DFT results

| formula | space group | case | theory | remark | defect formation enthalpy ΔH_f [eV] |
|---|---|---|---|---|---|
| La2Rh3Si5 | Ibam | neutral Si vacancy, site 4b at 0.5 0 0.25, Si-rich | r²SCAN | - | 1.9 |
| C6H8CoO4 | C2/c | V_Co⁰, μ_Co at the Co-rich limit | r2SCAN+rVV10 | - | 2.4 |
| Rh2As | Fm-3m | V_As⁰, μ_As at the As-rich limit | r²SCAN | - | 5.1 |
| CuCaSeF | P4/nmm | V_Se⁰, μ_Se at the Se-rich limit | r²SCAN | - | 2.8 |
| Ti7AlN8 | Fm-3m | V_Ti⁰, 4b lattice site, (x, y, z) = (0.5, 0.5, 0.5), Ti-rich chemical potential limit | r²SCAN | - | 2.3 |
| Ga2RuCa | Pnma | V_Ru⁰, μ_Ru at the Ru-rich limit | r²SCAN | - | 1.2 |
| Ta2Bi2SrO9 | Aea2 | V_Ta⁰, μ_Ta at the Ta-rich limit | r²SCAN | Another defect let the crystal relax to a form that is 5 meV per atom lower, so the crystal is unstable at 0 K | 14.9 |
| ZnCu2Ni | P4/mmm | V_Cu⁰, μ_Cu at the Cu-rich limit | r²SCAN | - | 1.2 |
| Rh3ZrB | Pm-3m | V_Rh⁰, μ_Rh at the Rh-rich limit | r²SCAN | - | 0.2 |
| V2B3 | Cmcm | Vac_V⁰, 4c site (0, 0.07, 0.25), under V-rich conditions | r²SCAN | - | 3.0 |
| Bi2CuZr6 | P-62m | V_Zr⁰, zirconium-rich environment, lattice site 3f at (x, y, z) = (0.4, 0, 0) | r²SCAN | - | 2.5 |
| Al3NiY10 | P63/mmc | V_Al⁰, μ_Al at the Al-rich limit | r²SCAN | - | 1.8 |
| enargite Cu3AsS4 | - | V_Cu⁰, 4b lattice site, (x, y, z) = (0.25, 0.33, 0.5), Cu-rich chemical potential limit | r²SCAN | - | 0.5 |
| SrPd5Ga2 | Immm | neutral Sr vacancy, Sr-rich | r²SCAN | - | 3.5 |
| Ru2CaAs2 | I4/mmm | V_Ca⁰, μ_Ca at the Ca-rich limit | r²SCAN | - | 3.1 |
| BiLa6O12 | R-3 | V_O⁰, Wyckoff position 18f (0.04, 0.23, 0.4), in the O-rich limit | r²SCAN | - | -0.2 |